Computed values

When In2SCl3 in R-3m is calculated with r2SCAN+rVV10, the atomic volume is 26.1 Å3/atom.
When Na2PdO2 in Immm is calculated with DFT-r2SCAN, the E_f is -1.24 eV per atom.
When KLiHgS2 in P3m1 is calculated with DFT-r2SCAN, the electron effective mass is 0.19 m0.
We ran DFT-r2SCAN on BiGaO3 in Pc and found that its ε_∞ (r2SCAN) is 4.29.
When RbClF in I4/mmm is calculated with DFT-r2SCAN, the E_f is -2.00 eV per atom.
When CuCd2AlTe4 in I-42m is calculated with DFT-HSE06, the E_f is -0.54 eV per atom.
We ran DFT-r2SCAN on ZrPt in Cmcm and found that its magnetic moment is 0.00 Bohr magnetons per atom.
We ran Boltzmann equation in r2SCAN on LiBaLuS3 in C2/m and found that its off-diagonal fraction κ_OD/κ_L at room temperature (BTE, r2SCAN) is 8 %, its orientationally averaged κ_lat at room temperature from r2SCAN is 2.7 W/m·K, its max/min LTC anisotropy at room temperature (DFT-r2SCAN + BTE) is 1.76, its minimum principal component of κ_ph(300 K) from the BTE at the r²SCAN level is 2.01 W/m·K and its mean ratio of phonon line width to phonon frequency at room temperature (DFT-BTE, r2SCAN) is 4.7 %.
When RbK2ScV2O8 in P-3m1 is calculated with DFT-r2SCAN, the ε_s is 10.6.
When Li2SiF6 in Immm is calculated with r2SCAN+rVV10 (remark: without LO-TO splitting), the highest-frequency Γ mode without LO–TO splitting is 768 1/cm.
We ran DFT-PBEsol on YSeS in P4/nmm (wavelength: 633, thickness: 10) and found that its lowest principal plasma energy is 1.12 eV, its photon-energy span of the optically clear window above the lowest-lying plasmon mode is 0.00 eV, its reflectance at 633 nm is 62 %, its plasmonic quality factor −ε_1/ε_2 at 633 nm is 0.00, its lightness index L* is 70 and its a* (redness/greenness) is 17.
When Ca2NbO3N in Pca2_1 is calculated with r2SCAN+rVV10, the computed band-gap energy is 2.30 eV.